Y₂MnCo₃ (P6₃/mmc) by DFT (r2SCAN) -> field gradient Vzz (Y) 0.19 ×10²¹ V/m², field gradient's asymmetry (Y) 0.00, field gradient Vzz (Mn) -6.32 ×10²¹ V/m², field gradient's asymmetry (Mn) 0.00, quadrupole coupling size (Mn) 50.4 MHz, highest NQR line (Mn) 15.1 MHz
MgFe₂Mo₂O₈Cl₂ (C2/m) by r2SCAN+U -> field gradient Vzz (Mg) 1.54 ×10²¹ V/m², field gradient's asymmetry (Mg) 0.57, quadrupole coupling size (Mg) 7.43 MHz, highest NQR line (Mg) 2.11 MHz, field gradient Vzz (Fe) 17.0 ×10²¹ V/m², field gradient's asymmetry (Fe) 0.53
CaCoH₃ (Pm3̄m) by DFT (r2SCAN) -> field gradient Vzz (Ca) 0.00 ×10²¹ V/m², field gradient Vzz (Co) 0.00 ×10²¹ V/m², field gradient Vzz (H) 0.70 ×10²¹ V/m², field gradient's asymmetry (H) 0.00, quadrupole coupling size (H) 0.048 MHz, highest NQR line (H) 0.036 MHz
Cs3LaCe2Te6 (C2/m) by r2SCAN+rVV10 -> field gradient Vzz (La) 2.40 ×10²¹ V/m², field gradient's asymmetry (La) 0.03, quadrupole coupling size (La) 11.9 MHz, highest NQR line (La) 2.56 MHz
Ti₃MoAu (Cmcm) by DFT (r2SCAN) -> field gradient Vzz (Mo) -3.17 ×10²¹ V/m², field gradient's asymmetry (Mo) 0.03, quadrupole coupling size (Mo) 1.68 MHz, highest NQR line (Mo) 0.505 MHz
BaPt2Zn3 (P6/mmm) by DFT (r2SCAN) -> field gradient Vzz (Ba) 31.1 ×10²¹ V/m², field gradient's asymmetry (Ba) 0.00, quadrupole coupling size (Ba) 178 MHz, highest NQR line (Ba) 88.9 MHz, field gradient Vzz (Zn) 9.73 ×10²¹ V/m², field gradient's asymmetry (Zn) 0.34
HgSn₂I₄ (R3̄m) by r2SCAN+rVV10 -> field gradient Vzz (Sn) 0.73 ×10²¹ V/m², field gradient's asymmetry (Sn) 0.00
Ag4ZnPd3O8 (C2/m) by DFT (r2SCAN) -> field gradient Vzz (Zn) 3.48 ×10²¹ V/m², field gradient's asymmetry (Zn) 0.02, quadrupole coupling size (Zn) 10.3 MHz, highest NQR line (Zn) 3.08 MHz
Y₃CuAl₃Sn₂ (P6̄2m) by DFT (r2SCAN) -> field gradient Vzz (Al) 1.29 ×10²¹ V/m², field gradient's asymmetry (Al) 0.52, quadrupole coupling size (Al) 4.59 MHz, highest NQR line (Al) 1.31 MHz, field gradient Vzz (Sn) -14.7 ×10²¹ V/m², field gradient's asymmetry (Sn) 0.00
Sr₂Pd₃Ge₄Si (P4̄m2) by DFT (r2SCAN) -> field gradient Vzz (Sr) 2.72 ×10²¹ V/m², field gradient's asymmetry (Sr) 0.74, quadrupole coupling size (Sr) 20.1 MHz, highest NQR line (Sr) 3.19 MHz, field gradient Vzz (Si) -3.92 ×10²¹ V/m², field gradient's asymmetry (Si) 0.00
KRhSeS (R3m) by DFT (r2SCAN) -> field gradient Vzz (Se) -7.84 ×10²¹ V/m², field gradient's asymmetry (Se) 0.00, field gradient Vzz (S) -4.11 ×10²¹ V/m², field gradient's asymmetry (S) 0.00, quadrupole coupling size (S) 6.89 MHz, highest NQR line (S) 3.44 MHz
SrCu₅ (F4̄3m) by DFT (r2SCAN) -> field gradient Vzz (Sr) 0.00 ×10²¹ V/m²
Ba8Y3Pt4O18 (Pm-3m) by DFT (r2SCAN) -> field gradient Vzz (Ba) 12.6 ×10²¹ V/m², field gradient's asymmetry (Ba) 0.00, quadrupole coupling size (Ba) 71.7 MHz, highest NQR line (Ba) 35.9 MHz, field gradient Vzz (Y) 2.07 ×10²¹ V/m², field gradient's asymmetry (Y) 0.00
ScCo₃GeC (P6/mmm) by DFT (r2SCAN) -> field gradient Vzz (Co) 1.51 ×10²¹ V/m², field gradient's asymmetry (Co) 0.46, quadrupole coupling size (Co) 15.3 MHz, highest NQR line (Co) 3.21 MHz, field gradient Vzz (Ge) -13.4 ×10²¹ V/m², field gradient's asymmetry (Ge) 0.00
C₁₈H₈BrCl₂F₃N₄ (P1̄) by r2SCAN+rVV10 -> field gradient Vzz (Br) 73.2 ×10²¹ V/m², field gradient's asymmetry (Br) 0.15, quadrupole coupling size (Br) 547 MHz, highest NQR line (Br) 274 MHz
NaYbSe₂ (R3̄m) by DFT (r2SCAN) -> field gradient Vzz (Na) -0.14 ×10²¹ V/m², field gradient's asymmetry (Na) 0.04, quadrupole coupling size (Na) 0.342 MHz, highest NQR line (Na) 0.171 MHz, field gradient Vzz (Se) 2.36 ×10²¹ V/m², field gradient's asymmetry (Se) 0.08
PdRh₃Te₈ (C2/m) by r2SCAN+rVV10 -> field gradient Vzz (Pd) 2.01 ×10²¹ V/m², field gradient's asymmetry (Pd) 0.67, quadrupole coupling size (Pd) 32.1 MHz, highest NQR line (Pd) 8.96 MHz
Pt₂SnBi₂ (P2₁/m) by r2SCAN+rVV10 -> field gradient Vzz (Sn) 16.3 ×10²¹ V/m², field gradient's asymmetry (Sn) 0.16
Ti2PtC (R-3m) by DFT (r2SCAN) -> field gradient Vzz (Ti) 0.16 ×10²¹ V/m², field gradient's asymmetry (Ti) 0.00, quadrupole coupling size (Ti) 0.949 MHz, highest NQR line (Ti) 0.203 MHz, field gradient Vzz (C) 0.11 ×10²¹ V/m², field gradient's asymmetry (C) 0.00
ordered Hf₂.₅Zr₀.₅Fe₂ (P4/mmm) by DFT (r2SCAN) -> field gradient Vzz (Zr) 0.91 ×10²¹ V/m², field gradient's asymmetry (Zr) 0.00, quadrupole coupling size (Zr) 3.88 MHz, highest NQR line (Zr) 1.16 MHz
MgNiIr₂ (C2/m) by DFT (r2SCAN) -> field gradient Vzz (Mg) -1.92 ×10²¹ V/m², field gradient's asymmetry (Mg) 0.47, quadrupole coupling size (Mg) 9.26 MHz, highest NQR line (Mg) 2.67 MHz, field gradient Vzz (Ni) 1.55 ×10²¹ V/m², field gradient's asymmetry (Ni) 0.47
C₂₆H₂₄Br₂CuN₄O₈ (P1̄) by r2SCAN+rVV10 -> field gradient Vzz (Cu) -13.5 ×10²¹ V/m², field gradient's asymmetry (Cu) 0.07, quadrupole coupling size (Cu) 72.1 MHz, highest NQR line (Cu) 36.1 MHz, field gradient Vzz (Br) 73.2 ×10²¹ V/m², field gradient's asymmetry (Br) 0.09
TlBiS₂ (thallium bismuth sulfide) (R3̄m) by r2SCAN+rVV10 -> field gradient Vzz (Tl) -6.99 ×10²¹ V/m², field gradient's asymmetry (Tl) 0.00, field gradient Vzz (Bi) 2.45 ×10²¹ V/m², field gradient's asymmetry (Bi) 0.00, quadrupole coupling size (Bi) 25.0 MHz, highest NQR line (Bi) 4.17 MHz
Rb₂HgZn₂Cl₆ (P1̄) by r2SCAN+rVV10 -> field gradient Vzz (Rb) 1.45 ×10²¹ V/m², field gradient's asymmetry (Rb) 0.98, quadrupole coupling size (Rb) 4.67 MHz, highest NQR line (Rb) 2.69 MHz, field gradient Vzz (Zn) -6.61 ×10²¹ V/m², field gradient's asymmetry (Zn) 0.77